First-principles data

Within LAK on r²SCAN geometries, an O atom (bonded to 1 In, 1 Ga and 1 Zn; 2.66 Å from the defect) at interstitial H (charge +1; as a hydroxyl; nearest metals Zn at 2.3 Å, In at 2.5 Å, Zn at 2.8 Å, In at 2.9 Å and Zn at 3.1 Å) in melt-quenched amorphous InGaZnO<sub>4</sub> (quench rate 270 K/ps) (remark: such values missed their lab check; a learned potential made the glass) is found to have a quadrupole coupling C_Q of ¹⁷O of 5.07 MHz.
Within r²SCAN with semicore states, an O atom (bonded to 1 In and 2 Ga at 1.85 to 2.16 Å) in amorphous indium gallium zinc oxide with an atomic ratio of In:Ga:Zn = 3:2:1 (defect-free, quenched sample 2) (remark: such values missed their lab check; a learned potential made the glass) is found to have a quadrupole coupling C_Q of ¹⁷O of -4.68 MHz.
An O atom (bonded to 2 In and 1 Zn; to 3 In and 1 Zn without the defect; 2.18 Å from the defect) at interstitial H (charge +1; as a hydroxyl; nearest metals Zn at 2.5 Å, In at 2.7 Å, In at 2.8 Å, In at 3.2 Å and In at 3.2 Å) in amorphous indium gallium zinc oxide with an atomic ratio of In:Ga:Zn = 2:1:1 was studied in HSE06 on r²SCAN geometries (remark: such values missed their lab check; a learned potential made the glass), where its quadrupole coupling C_Q of ¹⁷O equals 2.83 MHz.
Within LAK on r²SCAN geometries, an O atom (bonded to 2 In and 2 Zn; 2.63 Å from the defect) at an O vacancy (charge +2; the missing O was bonded to 4 In; nearest metals In at 2.2 Å, In at 2.5 Å, In at 2.6 Å, In at 2.6 Å and Zn at 2.9 Å) in amorphous In-Zn oxide (In:Zn = 1:3) (remark: such values missed their lab check; a learned potential made the glass) is found to have a quadrupole coupling C_Q of ¹⁷O of 3.68 MHz.
An O atom (bonded to 4 Zn; 3.21 Å from the defect) at interstitial H (charge -1; as a hydroxyl; nearest metals Zn at 2.5 Å, Zn at 2.7 Å, Zn at 2.8 Å, Ga at 2.9 Å and Ga at 3.0 Å) in amorphous gallium zinc oxide with an atomic Ga:Zn ratio of 1:2 was studied in HSE06 on r²SCAN geometries (remark: such values missed their lab check; a learned potential made the glass; it may ionize in a larger cell; metals trap two of the electrons, and in HSE06 such forms are almost never as stable as charge +1), where its quadrupole coupling C_Q of ¹⁷O equals 3.09 MHz.
Within r²SCAN, an O atom (bonded to 1 Ga and 2 Zn; to 1 Ga and 3 Zn without the defect; 3.33 Å from the defect) at an O vacancy (charge +2; the missing O was bonded to 1 In, 2 Ga and 1 Zn; nearest metals In at 2.2 Å, Ga at 2.2 Å, Ga at 2.4 Å, Zn at 3.1 Å and Ga at 3.2 Å) in amorphous indium gallium zinc oxide with an atomic ratio of In:Ga:Zn = 4:2:3 (remark: such values missed their lab check; a learned potential made the glass; the structure isn't a minimum in HSE06) is found to have a quadrupole coupling C_Q of ¹⁷O of 4.03 MHz and a field-gradient asymmetry η of 0.79.
An O atom (bonded to 2 Ga and 2 Zn; 3.36 Å from the defect) at interstitial H (charge -1; as H on metal; nearest metals In at 1.9 Å, In at 2.0 Å, Zn at 2.8 Å, In at 2.9 Å and Ga at 3.2 Å) in amorphous In-Ga-Zn oxide (In:Ga:Zn = 1:4:1) was studied in LAK on r²SCAN geometries (remark: such values missed their lab check; a learned potential made the glass; usually not the lowest form at this charge), where its quadrupole coupling C_Q of ¹⁷O equals -2.09 MHz.
Within LAK on r²SCAN geometries, an O atom (bonded to 1 In and 2 Ga; 3.90 Å from the defect) at an O vacancy (charge 0; the missing O was bonded to 2 In and 1 Zn; nearest metals In at 1.7 Å, Zn at 1.8 Å, In at 1.9 Å, In at 3.3 Å and Zn at 3.3 Å) in amorphous indium gallium zinc oxide with an atomic ratio of In:Ga:Zn = 3:1:1 (remark: such values missed their lab check; a learned potential made the glass; it may ionize in a larger cell; includes a lasting rearrangement of the glass) is found to have a quadrupole coupling C_Q of ¹⁷O of 3.12 MHz.
An O atom (bonded to 2 In, 1 Ga and 1 Zn; 3.99 Å from the defect) at an O vacancy (charge 0; the missing O was bonded to 3 In and 1 Zn; nearest metals In at 1.8 Å, Zn at 1.8 Å, In at 2.2 Å, In at 2.9 Å and Zn at 3.7 Å) in amorphous indium gallium zinc oxide with an atomic ratio of In:Ga:Zn = 1:1:2 was studied in LAK on r²SCAN geometries (remark: such values missed their lab check; a learned potential made the glass), where its quadrupole coupling C_Q of ¹⁷O equals -2.84 MHz.
Within HSE06 on r²SCAN geometries, an O atom (of a hydroxyl; neighbours Zn at 2.01 Å (which has 4 O), Zn at 2.08 Å (5 O), In at 2.25 Å (5 O); H at 0.991 Å; 0.99 Å from the defect) at interstitial H (charge +1; as a hydroxyl; nearest metals Zn at 2.4 Å, In at 2.8 Å, Zn at 2.8 Å, Zn at 2.8 Å and In at 2.9 Å) in amorphous In-Zn oxide (In:Zn = 1:5) (remark: such values missed their lab check; a learned potential made the glass; includes a lasting rearrangement of the glass) is found to have a quadrupole coupling C_Q of ¹⁷O of -4.73 MHz and a field-gradient asymmetry η of 0.23.
An O atom (bonded to 2 In and 2 Ga; 3.63 Å from the defect) at an O vacancy holding one H (charge +1; as H on metal; the missing O was bonded to 1 In and 3 Ga; nearest metals Ga at 2.0 Å, In at 2.3 Å, Ga at 2.4 Å, Ga at 2.9 Å and In at 3.6 Å) in amorphous In-Ga oxide (In:Ga = 1:5) was studied in r²SCAN (remark: such values missed their lab check; a learned potential made the glass), where its quadrupole coupling C_Q of ¹⁷O equals 3.70 MHz and its field-gradient asymmetry η equals 0.36.
Within LAK on r²SCAN geometries, an O atom (bonded to 2 Ga and 1 Zn; 2.79 Å from the defect) at an O vacancy holding two H (charge 0; as two H on metals; the missing O was bonded to 1 Ga and 3 Zn; nearest metals Zn at 2.0 Å, Zn at 2.1 Å, Ga at 2.6 Å, Zn at 2.8 Å and Zn at 3.3 Å) in amorphous indium gallium zinc oxide with an atomic ratio of In:Ga:Zn = 1:3:6 (remark: such values missed their lab check; a learned potential made the glass) is found to have a quadrupole coupling C_Q of ¹⁷O of 4.91 MHz.
Within LAK on r²SCAN geometries, an O atom (bonded to 2 In and 1 Ga; 3.49 Å from the defect) at an O vacancy holding one H (charge -1; as H on metal; the missing O was bonded to 2 In and 1 Ga; nearest metals In at 1.4 Å, In at 1.9 Å, Ga at 2.2 Å, In at 3.4 Å and In at 3.4 Å) in amorphous indium gallium oxide with an atomic In:Ga ratio of 2:1 (remark: such values missed their lab check; a learned potential made the glass; metals trap two of the electrons, and in HSE06 such forms are almost never as stable as charge +1) is found to have a quadrupole coupling C_Q of ¹⁷O of 5.48 MHz.
Within r²SCAN with semicore states, an O atom (bonded to 2 In, 1 Ga and 1 Zn at 1.90 to 2.37 Å) in amorphous In-Ga-Zn oxide (In:Ga:Zn = 2:1:2) (defect-free, quenched sample 4) (remark: such values missed their lab check; a learned potential made the glass) is found to have a quadrupole coupling C_Q of ¹⁷O of -2.76 MHz.
An O atom (bonded to 4 In; 3.49 Å from the defect) (the higher in coupling of 2 such) at interstitial H (charge +1; as a hydroxyl; nearest metals In at 2.4 Å, In at 2.4 Å, In at 2.8 Å, In at 2.9 Å and In at 3.3 Å) in In<sub>2</sub>O<sub>3</sub> with an amorphous structure was studied in LAK on r²SCAN geometries (remark: such values missed their lab check; a learned potential made the glass), where its quadrupole coupling C_Q of ¹⁷O equals -2.13 MHz.
An O atom (bonded to 2 In, 1 Ga and 1 Zn at 1.86 to 2.34 Å) in amorphous indium gallium zinc oxide with an atomic ratio of In:Ga:Zn = 5:1:6 (defect-free, quenched sample 4) was studied in HSE06 on r²SCAN geometries (remark: such values missed their lab check; a learned potential made the glass), where its quadrupole coupling C_Q of ¹⁷O equals -3.20 MHz.